Simulation summary

Task: estimate the DFT-r2SCAN result for AsVZr (I4/mmm) (species: As).
Answer: energy required to release solid arsenic 2.72 eV per As atom and first-step mass loss due to As release 14.8 %